Computed values

r2SCAN+rVV10 predicts that amorphous Si0.72Ca0.17Y0.11OxNy (N/(N+O) = 0.2) (remark: a learned potential made the glass) has a harmonic heat capacity (500 K) of 0.851 J/(g K) and a harmonic heat capacity (600 K) of 0.901 J/(g K).
r2SCAN+rVV10 gives amorphous Si0.63Ba0.37O1.63 (remark: a learned potential made the glass) a harmonic heat capacity (500 K) of 0.577 J/(g K) and a harmonic heat capacity (600 K) of 0.607 J/(g K).
r2SCAN+rVV10 gives amorphous Ta0.5La0.31Hf0.19O2.095 (remark: a learned potential made the glass) a harmonic heat capacity (100 K) of 0.135 J/(g K), a harmonic heat capacity (150 K) of 0.193 J/(g K), a harmonic heat capacity (200 K) of 0.237 J/(g K), a harmonic heat capacity (250 K) of 0.270 J/(g K), a harmonic heat capacity (300 K) of 0.294 J/(g K) and a harmonic heat capacity (400 K) of 0.326 J/(g K).
r2SCAN+rVV10 predicts that amorphous Sb15Si21Te64 (remark: a learned potential made the glass) has a harmonic heat capacity (100 K) of 0.171 J/(g K), a harmonic heat capacity (150 K) of 0.196 J/(g K), a harmonic heat capacity (200 K) of 0.210 J/(g K), a harmonic heat capacity (250 K) of 0.218 J/(g K), a harmonic heat capacity (300 K) of 0.223 J/(g K) and a harmonic heat capacity (400 K) of 0.228 J/(g K).
DFT (r2SCAN) gives amorphous Ir8Ta38W54 (remark: a learned potential made the glass; some cells are partly ordered) a harmonic heat capacity (500 K) of 0.134 J/(g K) and a harmonic heat capacity (600 K) of 0.135 J/(g K).
r2SCAN+rVV10 gives amorphous La85Al15 oxide (remark: a learned potential made the glass) a harmonic heat capacity (100 K) of 0.180 J/(g K), a harmonic heat capacity (150 K) of 0.252 J/(g K), a harmonic heat capacity (200 K) of 0.300 J/(g K), a harmonic heat capacity (250 K) of 0.332 J/(g K), a harmonic heat capacity (300 K) of 0.354 J/(g K) and a harmonic heat capacity (400 K) of 0.381 J/(g K).
DFT (r2SCAN) predicts that amorphous B35Fe59Ga6 (remark: a learned potential made the glass) has a harmonic heat capacity (100 K) of 0.222 J/(g K), a harmonic heat capacity (150 K) of 0.333 J/(g K), a harmonic heat capacity (200 K) of 0.408 J/(g K), a harmonic heat capacity (250 K) of 0.459 J/(g K), a harmonic heat capacity (300 K) of 0.494 J/(g K) and a harmonic heat capacity (400 K) of 0.536 J/(g K).
r2SCAN+rVV10 gives amorphous Sb59Te41 (remark: a learned potential made the glass) a harmonic heat capacity (500 K) of 0.199 J/(g K) and a harmonic heat capacity (600 K) of 0.200 J/(g K).
r2SCAN+rVV10 gives amorphous Si0.59Sr0.33Ca0.08O1.59 (remark: a learned potential made the glass) a harmonic heat capacity (500 K) of 0.725 J/(g K) and a harmonic heat capacity (600 K) of 0.761 J/(g K).
r2SCAN+rVV10 gives amorphous Si66Al22Ca12 oxide (remark: a learned potential made the glass; the cells have voids) a harmonic heat capacity (500 K) of 0.961 J/(g K) and a harmonic heat capacity (600 K) of 1.02 J/(g K).
DFT (r2SCAN) predicts that amorphous Cu20Nb15Ni20Ti15Zr30 (remark: a learned potential made the glass) has a harmonic heat capacity (100 K) of 0.227 J/(g K), a harmonic heat capacity (150 K) of 0.280 J/(g K), a harmonic heat capacity (200 K) of 0.305 J/(g K), a harmonic heat capacity (250 K) of 0.317 J/(g K), a harmonic heat capacity (300 K) of 0.324 J/(g K) and a harmonic heat capacity (400 K) of 0.332 J/(g K).
r2SCAN+rVV10 predicts that amorphous H40N30Si30 at 2.188 g/cm³ (remark: a learned potential made the glass) has a harmonic heat capacity (500 K) of 1.25 J/(g K) and a harmonic heat capacity (600 K) of 1.37 J/(g K).
r2SCAN+rVV10 predicts that amorphous Ge35As30Se35 (remark: a learned potential made the glass) has a harmonic heat capacity (100 K) of 0.221 J/(g K), a harmonic heat capacity (150 K) of 0.269 J/(g K), a harmonic heat capacity (200 K) of 0.292 J/(g K), a harmonic heat capacity (250 K) of 0.305 J/(g K), a harmonic heat capacity (300 K) of 0.312 J/(g K) and a harmonic heat capacity (400 K) of 0.320 J/(g K).
r2SCAN+rVV10 predicts that amorphous As0.5Te0.4Se0.1 (remark: a learned potential made the glass) has a harmonic heat capacity (500 K) of 0.255 J/(g K) and a harmonic heat capacity (600 K) of 0.256 J/(g K).
DFT (r2SCAN) predicts that amorphous N40Si36W24 (remark: a learned potential made the glass; the alloy has partly unmixed) has a harmonic heat capacity (100 K) of 0.117 J/(g K), a harmonic heat capacity (150 K) of 0.178 J/(g K), a harmonic heat capacity (200 K) of 0.226 J/(g K), a harmonic heat capacity (250 K) of 0.264 J/(g K), a harmonic heat capacity (300 K) of 0.294 J/(g K) and a harmonic heat capacity (400 K) of 0.334 J/(g K).
r2SCAN+rVV10 predicts that amorphous Ge5Se15Te80 (remark: a learned potential made the glass) has a harmonic heat capacity (100 K) of 0.176 J/(g K), a harmonic heat capacity (150 K) of 0.194 J/(g K), a harmonic heat capacity (200 K) of 0.201 J/(g K), a harmonic heat capacity (250 K) of 0.205 J/(g K), a harmonic heat capacity (300 K) of 0.207 J/(g K) and a harmonic heat capacity (400 K) of 0.209 J/(g K).